Ta2WS2Se4 (P3m1)
functional: HSE03
average DOS within approximately ±0.2 eV of the Fermi level: 0.405 states/eV per atom

Fe5Co2Ni (I4/mmm), -1% biaxial strain in the (001) plane
functional: r2SCAN
unit-cell parameter a: 5.627 angstrom
cell parameter along the c axis: 5.752 angstrom
theoretical density: 8.312 g/cc
mean NN distance: 2.455 angstrom
shortest Ni–neighbor distance in the first coordination shell: 2.455 angstrom
maximum first-shell bond length around nickel: 2.455 angstrom

In3Zn5La2 (P-4m2, no. 115)
functional: LDA
volume: 21 Å3/atom

SnSeO5 (C2/c)
functional: PBEsol
CBM effective mass: 0.46 m₀

Al6Nb (C2/m, no. 12)
functional: HSE06
calculated band-gap energy: 0.0 eV

Pt4TaS6Se4 (P3m1, no. 156)
functional: rev-vdW-DF2
formation energy: -0.5 eV/atom

MoFeSe4 (P2/c, no. 13)
functional: BEEF-vdW
formation energy: -0.2 eV/atom

W2S3Se (R3m, no. 160), under biaxial strain of -3.6% in the (0001) plane, other dimensions fixed
functional: DD-r²SCANH+SOC
calculated lowest direct band-gap energy E_dir: 2.365 eV

Fe4Pt3 (R3, no. 146)
functional: PBEsol
c13: 132.0 GPa
c33: 357.7 GPa
c44: 64.20 GPa
largest local magnetic moment (spin contribution): 2.805 μB
Hill-averaged Poisson ratio: 0.347
speed of sound (longitudinal, polycrystalline): 4.693 km/s

orthorhombic BaSi2, +3.6% (100) biaxial strain
functional: GW (G0W0 from r²SCAN)
calculated band-gap energy: 1.5 eV
experimental value: unstrained BaSi2 (Pnma): band gap 1.3 eV

CsIBr (C2/m, no. 12), C2/m-ordered, unlike-pair fraction 100%
functional: LDA
remark: doubtful: it includes the strain energy of another functional's geometry
formation energy: -1.5 eV/atom

GeIBr2 (C2/m, no. 12), external pressure of 1 GPa
functional: HSE06+D3
volume: 36 Å3/atom

trigonal GeSb4Te7, strained +1.5% in shear between [0001] and [1-100]
functional: rev-vdW-DF2
E_strain: 0.775 meV per atom
shear stress component: 0.530 GPa

Ga3NBi2 (P4/mmm, no. 123)
functional: r2SCAN
volume: 21 Å3/atom

Ag3Co4 (I4/mmm, no. 139), with the lattice vectors of Ir4Ag3
functional: PBEsol
mean NN distance: 2.533 angstrom
average Co-site bond length (12 nearest neighbors): 2.681 angstrom

Pd2Fe5Mn (I4/mmm, no. 139)
functional: PBEsol
average DOS within approximately ±0.2 eV of the Fermi level: 1.075 states/eV per atom
near-E_F spin polarization: -50.03 %
largest local magnetic moment (spin contribution): 3.212 μB
magnetocrystalline anisotropy per atom (positive favours an easy axis over an easy plane): -0.066 meV per atom
magneto-crystalline anisotropy energy (MAE) per volume (positive values favour an easy axis): -0.844 MJ/m³
orbital magnetic moment of the most magnetic element: 0.011 μB

CeCo2Al3 (P6/mmm)
functional: r2SCAN
remark: doubtful
v_t (polycrystal): 3.374 km/s
Debye temperature Θ_D from the average sound velocity: 441.5 K

Zr2HfCo2S8 (C2/m, no. 12), with the lattice vectors of Mn2HfZr2S8
functional: HSE06
largest local magnetic moment (spin contribution): 1.034 μB

Zn2AgHf (Fm-3m, no. 225)
functional: N12
remark: without LO-TO splitting
top zone-centre optical mode: 183 cm⁻¹

Re3Si2Te6 (P-31c)
functional: PET-OMat-S (machine-learned potential)
remark: without LO-TO splitting
top zone-centre optical mode: 289 cm⁻¹

SrCaAg2AsP (P-3m1), +3% biaxial strain in the (0001) plane
functional: SevenNet-0 (machine-learned potential)
volume: 24 Å3/atom

CdPbSeTe (P-4m2, no. 115)
functional: HLE17
calculated lowest direct band-gap energy E_dir: 1.543 eV

As5P3 (P1, no. 1), P1-ordered, unlike-pair fraction 58%
functional: MS2
remark: doubtful: it includes the strain energy of another functional's geometry
ΔE relative to the P1 ordered structure (75% unlike pairs): -10.53 meV per atom

CdErCsTe3 (Cmcm, no. 63), under uniaxial strain of +1.5% in the [001] direction, other dimensions fixed
functional: HSE06
remark: doubtful
calculated band-gap energy: 2.1 eV